Simulation summary

* the reaction HCOOH* → CHOH* + O* on Ir(211) precovered with 1.6 acac per nm², 1.82 nm² cell, acac: acetylacetonate: rev-vdW-DF2 (remark: this method missed its lab check on clean surfaces' barriers; the layer has a lower arrangement that the search missed; counts from the reactant's rearranged layer; the top may be too high, as its layer is in a higher form than the reactant's; the search may have missed a lower arrangement of the layer) reverse activation barrier from the separately adsorbed products 1.37 eV